First-principles data

We ran Boltzmann equation in r2SCAN+rVV10 on BiScS3 (R3c) and found that its wave-like tunneling fraction of the lattice thermal conductivity at 300 K from the Boltzmann transport equation with r2SCAN is 13.93 %, its lattice thermal conductivity anisotropy ratio κ$_{max}$/κ$_{min}$ at 300 K (BTE, r2SCAN) is 1.24, its worst-direction phonon thermal conductivity k$_{ph}$ at 300 K (Boltzmann transport, r2SCAN) is 2.40 W/m-K, its average frequency-normalised phonon linewidth at 300 K (Boltzmann transport, r2SCAN) is 3.43 % and its directionally averaged lattice thermal conductivity κ$_{L}$ at 300 K from the r2SCAN phonon BTE is 2.59 W/m-K.

When YTaB4 (Pbam) is calculated with r²SCAN, the bandwidth of hyperbolic dispersion is 0.00 eV, the chroma C* is 1, the L* colour parameter is 73, the red–green coordinate a* is 0.00, the b* (yellowness/blueness) is 0.7 and the minimum plasma frequency over polarization directions is 1.68 eV.

We ran r2SCAN+rVV10 on cubic HgCs$_{2}$SbBr$_{6}$ (No. 225) and found that its G is 8 GPa and its Young's modulus is 21 GPa.

When AgGaSiO4 (R3c) is calculated with r²SCAN, the volumetric mass density is 3.43 g/cc, the formation energy ΔE$_{cp}$ relative to the most competing phases is 101 meV atom⁻¹ and the cohesive energy per atom is 5.11 eV per atom.

When Mg2Pd3Au (P4/mmm) is calculated with r²SCAN, the rms Fermi velocity is 7.80 10⁵ m/s, the ω$_{p}$,a is 5.71 eV, the b-axis plasma energy ħω_p is 5.71 eV and the Drude plasma frequency for E ∥ c is 4.54 eV.

When rhombohedral Zn$_{7}$Sr$_{2}$ (No. 166) is calculated with r²SCAN, the computed energy band gap is 0.0 eV.

We ran r²SCAN on hexagonal ZnCa$_{2}$Ge$_{3}$(11$\bar{2}$1) (No. 191) and found that its surface energy γ is 0.7 J/m².

We ran Boltzmann equation in r2SCAN+rVV10, with Be's mass set to 24.3 on chalcopyrite BeSnAs2 (I-42d) (temperature: 300, mass of: Be, mass: 24.3) and found that its r2SCAN Boltzmann-transport lattice thermal conductivity κ$_{lat}$ at 300 K, averaged over x, y and z, with the mass of one element artificially changed is 23.42 W/m-K, its r2SCAN Boltzmann-transport lattice thermal conductivity κ$_{l}$ along the best-conducting direction at 300 K after mass substitution on one element is 24.46 W/m-K, its minimum over directions of the lattice thermal conductivity κ$_{l}$ at 300 K from r2SCAN Boltzmann transport with mass substitution on one element is 21.33 W/m-K, its r2SCAN-BTE phonon thermal conductivity anisotropy factor (highest/lowest direction) at 300 K after changing the atomic mass of one element is 1.15, its isotopically pure average lattice thermal conductivity at 300 K (r2SCAN, BTE, one element's mass changed) is 24.67 W/m-K and its mean fractional linewidth ⟨Γ/ω⟩ at T = 300 K from the phonon BTE (r2SCAN, one element assigned a different mass) is 0.37 %.